Simulation summary

NH3 adsorbed on Mo(321) precovered with 3.0 (CH3)3CN per nm², 1.67 nm² cell by rev-vdW-DF2 (remark: the layer rearranges into a lower form than its reference; the search may have missed a lower arrangement of the layer) => shortest interfacial N–Mo bond, adsorbate N to surface Mo 2.32 Å, maximum N-H bond length within the adsorbate 1.03 Å